Computed values

Ca2Ir3As4 [P4mm] by mBEEF -> mean atomic volume 18.8 Å³ per atom
Ba4CaO5 [I4/m] by rigid-ion Morse (force field) (remark: without LO-TO splitting) -> highest phonon wavenumber at q = 0 (without LO–TO splitting) 413 cm⁻¹
triclinic CoPtSe4 [P1, #1] by PET-OMat-S (machine-learned potential) (remark: doubtful: it includes the strain energy of another functional's geometry) -> energy per atom referenced to the P2/m atomic arrangement 0.614 meV/atom
triclinic C18H4F4N4S4 [P-1, #2], at 4.5 GPa by rVV10 (remark: doubtful: the cell isn't fully relaxed) -> electron effective mass m* 1.44 m₀